Computed values

added nitrogen atom in amorphous Ru72B28, energetically preferred site at half saturation, equilibrated with an ideal N2 gas reservoir, averaged over cells | r²SCAN (remark: not checked against measurements; a most stable site has a host atom moved to another place, and a lower one may have been missed; a learned potential made the glass) | log₁₀(p/bar) of the gas at 25 °C: 18.5 | log₁₀(p/bar) of the gas at 100 °C: 16.7 | log₁₀(p/bar) of the gas at 400 °C: 13.3